melt-quenched amorphous InGaZnO4 (quench rate 3 K/ps), In atom (bonded to 6 O at 2.10 to 2.34 Å), defect-free, melt-quenched sample 7
functional: r2SCAN with semicore states
remark: such values missed their lab check, which had only other elements; a learned potential made the glass; the sign means little, as η is near 1
quadrupole coupling C_Q of ¹¹⁵In: 193 MHz